Calculated properties

Compound & System & Functional & Remark & Net Rh growth per cycle (300 °C) [atoms/nm²] \\
\hline
thermal ALD of Rh on Rh(111) from [RhCl(CO)2]2, then AlH3(N(CH3)3) & doses: 10 Pa for 2 s then 100 Pa for 10 s, with 5 s purges & a mean-field microkinetic model on r2SCAN+rVV10//rev-vdW-DF2 (worse than guessing on published processes) & this model missed its lab check; the model has no sink for the precursor's carbon, so any that stays limits growth; some by-products' volatility is assumed; saturation is unsure, as dense layers rebuild the surface; the slab's lower magnetic state isn't used; growth, with solid RhAl favoured; the co-reactant alone keeps depositing its own metal; the outcome rests on a by-product's vapour pressure, which is very unsure; the cycles swing, perhaps falsely, and their mean is taken & 1.4 \\